Simulation summary

When the Langmuir–Hinshelwood step cyclo[CCH(O)CH2CHCHCH](a) + O(a) → cyclo[CCH(O)CHCHCHCH](a) + OH(a) over Ru(10-11) is calculated with harmonic transition-state theory on RPBE//rev-vdW-DF2 (remark: a much lower path may exist), the log10 k_fwd (s⁻¹ per site, unit coverages) at 200 °C is -3.1, the log10 k_fwd (s⁻¹ per site, unit coverages) at 300 °C is -0.2, the log10 k_fwd (s⁻¹ per site, unit coverages) at 400 °C is 1.8 and the log10 k_b (s⁻¹ per site, unit coverages) at 300 °C is 1.4. When SiH2Cl(ads) → SiH2(ads) + Cl(ads) on the Mo(321) surface is calculated with harmonic transition-state theory on RPBE//rev-vdW-DF2 (remark: further bonds break past the saddle), the log10 of the forward rate constant in s⁻¹ at 200 °C is 9.7, the log10 of the forward rate constant in s⁻¹ at 300 °C is 10.2, the log10 of the forward rate constant in s⁻¹ at 400 °C is 10.5 and the log10 k_b (s⁻¹ per site, unit coverages) at 300 °C is 0.6. We ran harmonic transition-state theory on rev-vdW-DF2 on the reaction CH2CHCCH2* + O* → CH2CHCCH* + OH* on the Rh(211) surface (remark: this method missed its lab check on barriers) and found that its log10 k_fwd (s⁻¹ per site, unit coverages) at 200 °C is 4.0, its log10 k_fwd (s⁻¹ per site, unit coverages) at 300 °C is 5.5, its log10 k_fwd (s⁻¹ per site, unit coverages) at 400 °C is 6.6 and its log10 k_b (s⁻¹ per site, unit coverages) at 300 °C is 0.1. We ran harmonic transition-state theory on rev-vdW-DF2 on the reaction SiH2F* → SiH2* + F* on Si/Ti-terminated C54-TiSi2(131) (axes a < b < c) (remark: this method missed its lab check on barriers) and found that its log10 of the forward rate constant in s⁻¹ at 200 °C is 12.2, its log10 of the forward rate constant in s⁻¹ at 300 °C is 12.3, its log10 of the forward rate constant in s⁻¹ at 400 °C is 12.4 and its log10 k_b (s⁻¹ per site, unit coverages) at 300 °C is 6.6. We ran harmonic transition-state theory on r2SCAN+rVV10//rev-vdW-DF2 on CH2CHC(O)CHCCC(ads) → CH2CC(O)CHCCC(ads) + H(ads) on the Ir(211) surface (remark: the same calculation in rev-vdW-DF2 missed its lab check on barriers; the barrier may be far too high, as the path may not begin at the reactant's lowest pose) and found that its log10 of the forward rate constant in s⁻¹ at 200 °C is 5.6, its log10 of the forward rate constant in s⁻¹ at 300 °C is 7.1, its log10 of the forward rate constant in s⁻¹ at 400 °C is 8.1 and its log10 k_b (s⁻¹ per site, unit coverages) at 300 °C is 6.3. When SiHCl(ads) → SiH(ads) + Cl(ads) on Si-terminated tetragonal MoSi2(112) is calculated with harmonic transition-state theory on r2SCAN+rVV10//rev-vdW-DF2 (remark: the same calculation in rev-vdW-DF2 missed its lab check on barriers), the log10 of the forward rate constant in s⁻¹ at 200 °C is 8.9, the log10 of the forward rate constant in s⁻¹ at 300 °C is 9.5 and the log10 of the forward rate constant in s⁻¹ at 400 °C is 9.9. When the reaction Al(C2H5)(Cp)* → Al(Cp)* + C2H5* on Al-terminated θ-CuAl2(001) is calculated with harmonic transition-state theory on rev-vdW-DF2 (remark: this method missed its lab check on barriers; a bond is so stretched that an adsorbate may be little more than its pieces; the path may not begin at the reactant's pose), the log10 of the forward rate constant in s⁻¹ at 200 °C is 8.1, the log10 of the forward rate constant in s⁻¹ at 300 °C is 8.8 and the log10 of the forward rate constant in s⁻¹ at 400 °C is 9.3. We ran harmonic transition-state theory on r2SCAN+rVV10//rev-vdW-DF2 on SiF2(ads) → SiF(ads) + F(ads) on Si-terminated tetragonal WSi2(112) (remark: the same calculation in rev-vdW-DF2 missed its lab check on barriers; the surface itself rearranges) and found that its log10 of the forward rate constant in s⁻¹ at 200 °C is 4.8, its log10 of the forward rate constant in s⁻¹ at 300 °C is 6.1, its log10 of the forward rate constant in s⁻¹ at 400 °C is 7.0, its log10 k_b (s⁻¹ per site, unit coverages) at 300 °C is 4.7 and its reactive sticking coefficient at 300 °C (log10) is 0.0. When the loss of one H atom from adsorbed CH3N(CH)CCH2 to the Al/Co-terminated CoAl(110) surface, leaving CH3N(CH)CCH* and H* is calculated with harmonic transition-state theory on rev-vdW-DF2 (remark: this method missed its lab check on barriers), the log10 of the forward rate constant in s⁻¹ at 200 °C is 10.9, the log10 of the forward rate constant in s⁻¹ at 300 °C is 11.3, the log10 of the forward rate constant in s⁻¹ at 400 °C is 11.6 and the log10 k_b (s⁻¹ per site, unit coverages) at 300 °C is 4.2. We ran harmonic transition-state theory on r2SCAN+rVV10//rev-vdW-DF2 on the loss of one H atom from adsorbed COH to the N/Ti-terminated TiN(100) surface, leaving CO* and H* (remark: the same calculation in rev-vdW-DF2 missed its lab check on barriers) and found that its log10 of the forward rate constant in s⁻¹ at 200 °C is 4.4, its log10 of the forward rate constant in s⁻¹ at 300 °C is 5.7, its log10 of the forward rate constant in s⁻¹ at 400 °C is 6.7 and its log10 k_b (s⁻¹ per site, unit coverages) at 300 °C is -4.1.